Simulation summary

Crystal	Space group	Theory	Remark	E_mix (ref. ScAl and NiAl, both Pm3̄m) [meV/atom]
ScNi₂Al₃	P3̄m1, #164	DFT (PBEsol)	doubtful: the cell and its end members may not have kept one structure	75.41